{"formula": "Hf6TeSe3", "sg": "Amm2", "case": "on the lattice of Ti6TeSe3", "xc": "rVV10", "lowest zone-center optical phonon frequency (negative if imaginary) [cm^-1]": 78.74}
{"formula": "Hg₃ZnSeTe₃", "sg": "Pmm2, #25", "case": "biaxially strained by +2.4% in the (001) plane, cell otherwise fixed", "xc": "GAM", "lowest zone-center optical phonon frequency (negative if imaginary) [cm^-1]": 20.12}